Simulation summary

| Crystal | Symmetry | Case | Functional | Remark | Result |
|---|---|---|---|---|---|
| O grain boundary diffusion along the Σ9 (221)[11̄0] symmetric tilt boundary in fcc Cu | - | - | r²SCAN | this method missed its lab check | Em(O_i) along [11̄0] 0.13 eV; Em(O_i) along [114̄] 0.99 eV |
| amorphous In-Ga-Zn-O (In:Ga:Zn = 1:3:2) | - | O atom (bonded to 2 Ga and 1 Zn; 3.86 Å from the defect) at an O vacancy (charge 0; the missing O was bonded to 2 Ga and 1 Zn; nearest metals Ga at 1.7 Å, Ga at 1.7 Å, Zn at 2.8 Å, Ga at 3.2 Å and Ga at 3.3 Å) | r²SCAN | not checked against measurements; a learned potential made the glass; with the core hole its sign may differ | initial-state O 1s core-level binding energy shift relative to the O average in the defect-free film -0.27 eV; defect-induced initial-state shift in the O 1s binding energy of the same atom 0.01 eV |
| NiAl by thermal atomic layer deposition, Ni(iPr-amd)2, Al(CH₃)₃, H₂ (ABC sequence), on Al-terminated NiAl(100) | - | doses: 10 Pa for 2 s then 100 Pa for 10 s then 100 Pa for 10 s, with 5 s purges, iPr-amd: N,N'-diisopropylacetamidinate | a mean-field microkinetic model on rev-vdW-DF2 (worse than guessing on published processes) | this model missed its lab check; the model has no sink for the precursor's carbon, so any that stays limits growth; no growth of NiAl, with solid C favoured; that may be false, as this functional puts deposition too far uphill | net areal density of Al atoms added per cycle at 100 °C 0.00 atoms/nm²; net areal density of Ni atoms added per cycle at 100 °C 0.00 atoms/nm²; net areal density of Al atoms added per cycle at 200 °C 0.0072 atoms/nm²; net areal density of Ni atoms added per cycle at 200 °C 0.0069 atoms/nm² |
| the gas-phase dissociation S(NHMe)(NEtMe) → S(NHMe) + NEtMe | - | - | CCSD(T)//ωB97X-D3(BJ) | not checked against measurements | bond dissociation energy D_0 2.16 eV |
| H/Si(111) at a coverage of one H on every top-layer Si atom | - | etch step I2(g) → I (on a further Si) + I (on a further Si), with the surface's Si-Si parted, and Si-H formed (the first reaction of I2 near the Si-Si back bond of (*Si)3SiI), periodic slab with a lateral area of 1.15 nm² | r2SCAN+rVV10 | - | change in the slab's outward dipole per simulation cell from the unreacted surface to the products before desorption -0.32 e Å |
| Al₃Ni₂ | P3̄m1 | chlorine interstitial migration | r2SCAN+rVV10 on rescaled r2SCAN geometries | not checked against measurements; the lowest interstitial has a host atom off its site, which may take a high barrier to reach; in the undisturbed crystal it would dissolve less, bind to vacancies much more strongly and perhaps move faster; one hop wasn't confirmed by a DFT saddle, so a barrier may be higher; reaching this path from the most stable site may cost more | migration energy Em within the (001) plane excluding ZPE 1.10 eV; diffusion barrier in the (001) plane with r2SCAN zero-point correction 1.08 eV |
| non-crystalline Ga₂O₃ | - | O atom (bonded to 3 Ga; 3.32 Å from the defect) at an O vacancy (charge +2; the missing O was bonded to 3 Ga; nearest metals Ga at 2.4 Å, Ga at 2.5 Å, Ga at 2.7 Å, Ga at 3.1 Å and Ga at 3.7 Å) | LAK on r2SCAN geometries | such values missed their lab check; a learned potential made the glass; includes a lasting rearrangement of the glass | nuclear quadrupole coupling constant C_Q of ¹⁷O 6.23 MHz |
| non-crystalline In₂O₃ | - | In atom (bonded to 4 O and 1 H; to 5 O without the defect; 2.08 Å from the defect) at an O vacancy holding one H (charge +1; as H on metal; the missing O was bonded to 4 In; nearest metals In at 2.2 Å, In at 2.3 Å, In at 2.3 Å, In at 2.6 Å and In at 3.9 Å) | HSE06 on r2SCAN geometries | such values missed their lab check, which had only other elements; a learned potential made the glass | C_Q (e²qQ/h) of ¹¹⁵In -263 MHz |
| gas-phase dissociative electron attachment e⁻ + Ti(OMe)4(AsH3) → Ti(OMe)3(AsH3) + OCH3⁻ | - | - | B2GP-PLYP-D3(BJ)//ωB97X-D3(BJ) | not checked against measurements | thermochemical threshold at 0 K 2.74 eV |
| BAs (F-43m) with O on 3.12% of the As sites (1.1×10²¹ cm⁻³) | - | periodic array of neutral dopants, at the undoped r2SCAN lattice, site symmetry mm2, no spin-orbit coupling | TASK on r2SCAN geometries | not checked against measurements; another form is close in energy, and other methods may prefer it | O contribution to the conduction band minimum 1.3 %; CBM spin splitting (minority − majority) -0.307 eV |
| step Si₂H₆* + F* → SiH₃SiH₂* + HF* on Si-terminated TaSi₂(101̄2) at a pre-existing F coverage of 15.7 per nm² | - | simulation cell of 1.53 nm² in the surface plane | r2SCAN+rVV10//rev-vdW-DF2 | the same calculation in rev-vdW-DF2 missed its lab check on clean surfaces' barriers; the layer has a lower arrangement that the search missed; the surface itself rearranges; the layer rearranges into a lower form than its reference; the search may have missed a lower arrangement of the layer; may include a further rebuilding of the surface; it binds differently on the clean surface | change in apparent activation energy relative to the clean surface, both measured from the gas phase 0.65 eV |
| interstitial Ni atom in a-SiC:H with 42% H | - | charge state q = 0, lowest-energy site per supercell, averaged over supercells | PBEsol on r2SCAN geometries | not checked against measurements; the glass is a bond-switching model | incorporation energy with respect to bulk Ni 0.72 eV; solution energy relative to an isolated Ni atom -4.74 eV |
| gaseous TeCl(SH) | - | name: chloro(sulfanyl)tellurium | binary-encounter-Bethe (BEB) theory on G0W0 levels//ωB97X-D3(BJ) | not checked against measurements | total electron-impact ionization cross section at 70 eV 13.1 Å²; total electron-impact ionization cross section at 100 eV 12.1 Å²; total electron-impact ionization cross section at 200 eV 8.89 Å²; total electron-impact ionization cross section at 500 eV 4.91 Å²; total electron-impact ionization cross section at 1000 eV 2.90 Å² |
| amorphous In-Ga-Zn-O (In:Ga:Zn = 3:2:1) | - | In atom (bonded to 6 O at 2.11 to 2.36 Å), defect-free, melt-quenched sample 5 | r2SCAN with semicore states | such values missed their lab check, which had only other elements; a learned potential made the glass | C_Q (e²qQ/h) of ¹¹⁵In 145 MHz |
| adlayer of IrCp on Ir(100) | - | simulation cell of 1.86 nm² in the surface plane | RPBE//rev-vdW-DF2 | not checked against measurements | average formation energy per adsorbed species at 0.5 per square nanometre, referred to solid iridium and the gases CH₄ and H₂ 5.01 eV; average formation energy per adsorbed species at 1.1 per square nanometre, referred to solid iridium and the gases CH₄ and H₂ 5.09 eV; average formation energy per adsorbed species at 1.6 per square nanometre, referred to solid iridium and the gases CH₄ and H₂ 5.18 eV; average formation energy per adsorbed species at 2.1 per square nanometre, referred to solid iridium and the gases CH₄ and H₂ 5.26 eV; average formation energy per adsorbed species at 2.7 per square nanometre, referred to solid iridium and the gases CH₄ and H₂ 5.37 eV; average formation energy per adsorbed species at 3.2 per square nanometre, referred to solid iridium and the gases CH₄ and H₂ 5.82 eV |
| amorphous In-Ga-Zn-O (In:Ga:Zn = 5:1:3) | - | Zn atom (bonded to 4 O and 1 H; to 4 O without the defect; 2.03 Å from the defect) at two interstitial H from a split H2 (charge 0; as one H on metal and a hydroxyl; the metals nearest to either H are Zn at 1.7 Å, Zn at 2.0 Å, In at 2.5 Å, In at 2.6 Å and In at 2.6 Å) | r²SCAN | not checked against measurements; a learned potential made the glass; with the core hole its sign may differ | initial-state Zn 1s core-level binding energy shift relative to the Zn average in the defect-free film 0.01 eV; defect-induced initial-state shift in the Zn 1s binding energy of the same atom 0.06 eV |
| the aqueous cleavage of the Ge-O bond of GeF3-OSi(OH)3 (a cluster model of a silicate of Ge) by OH⁻ | - | 3 further explicit waters, etchant at 1 mol/L, an alternative to the lowest path found, associative path | PBE0-D3(BJ)/SMD//B3LYP-D4 | this method missed its lab check; rough, as a constrained structure stands in for a saddle | overall free-energy barrier ΔG‡ (25 °C, largest climb from the reactants or any earlier minimum) 40.6 kJ mol⁻¹ |
| MgO | - | Cd_Mg defect, net magnetization 1 μB (q = +1), 0 μB (q = 0) | DD-r2SCAN | such values missed their lab check | structural relaxation energy of the q = +1 state from the atomic positions of the q = 0 state 0.89 eV; Huang–Rhys factor in charge state +1, starting from the geometry of charge state 0 12; accepting-mode phonon energy ħΩ for charge state +1, along the +1/0 configuration coordinate 62 meV; structural relaxation energy of the q = 0 state from the atomic positions of the q = +1 state 1.00 eV; Huang–Rhys factor in charge state 0, starting from the geometry of charge state +1 13; accepting-mode phonon energy ħΩ for charge state 0, along the +1/0 configuration coordinate 68 meV |
| AlSb | F4̄3m | (111) cleavage, stepped cleavage, 8.73 × 8.73 Å surface cell, γ = 60° | HSE06 on r2SCAN geometries | not checked against measurements; the clean faces are a reconstruction, which may need heat to form; may depend on the slab's thickness; may be of another magnetic state | work of cleavage into two relaxed surfaces with the energetically most favourable structure found at the r2SCAN level 1.507 J/m² |
| clean Ta-terminated θ-TaN(0001) | - | ordered monolayer of the amine C4H11N (R-NH2 → RNH2*, R = butyl), Γ = 3.84 molecules nm⁻², 2/cell | rev-vdW-DF2 | not checked against measurements; the uncoated surface has a lower, rebuilt form | reaction energy per molecule relative to the uncoated surface and gas-phase molecules (negative = favorable) -1.40 eV; monolayer formation energy per unit area from the uncoated surface and the gas (negative if favourable) -5.4 eV/nm² |
| amorphous In-Zn-O with In:Zn = 5:1 | - | O atom (bonded to 5 In; to 4 In without the defect; 3.92 Å from the defect) at interstitial H (charge -1; as a hydroxyl; nearest metals In at 2.6 Å, In at 2.6 Å, In at 2.7 Å, Zn at 2.9 Å and In at 2.9 Å) | HSE06 on r2SCAN geometries | such values missed their lab check; a learned potential made the glass; it may ionize in a larger cell; metals trap two of the electrons, and in HSE06 such forms are almost never as stable as charge +1; includes a lasting rearrangement of the glass | nuclear quadrupole coupling constant C_Q of ¹⁷O 2.51 MHz |
| MoO₂Cl₂/Si₃H₈ thermal ALD of MoSi₂ on Mo/Si-terminated tetragonal MoSi₂(110) | - | doses: 10 Pa for 2 s then 100 Pa for 10 s, with 5 s purges | a mean-field microkinetic model on optB88-vdW//rev-vdW-DF2 (worse than guessing on published processes) | this model missed its lab check; some by-products' volatility is assumed; no growth of MoSi2, with solid SiO2 favoured; that may be false, as this functional puts deposition too far uphill; not yet steady | net areal density of Mo atoms added per cycle at 200 °C 0.0062 atoms/nm²; net areal density of Si atoms added per cycle at 200 °C 0.013 atoms/nm² |
| parallel bilayer of GeI2 with its upper layer shifted 7/12 of the cell's long diagonal from AbC CaB stacking | - | ABC notation read from the bottom, anion planes capitalized, AbC AbC reached at 1/3 | r2SCAN+rVV10 | not checked against measurements | total energy referenced to the AbC AbC stacking order 11.76 meV per unit cell; interlayer distance between facing atomic planes 3.558 Å |
| pristine tungsten (110) substrate | - | N atom (in H3N2; bonded to H and N, and to 2 W of the surface) of the adsorbed product of the step N2H4 → NHNH2* + H* (N2H4 dissociates at a bond to H), coverage = 0.88/nm2 | r2SCAN on r2SCAN+rVV10 geometries | the product may have lower forms | initial-state Bader charge of N (no core hole) -0.94 e; atoms-in-molecules (AIM) charge on N with the core vacancy present and its charge counted -0.94 e; adsorbate Bader electron gain in the core-hole state (overstates charge transfer) 0.58 |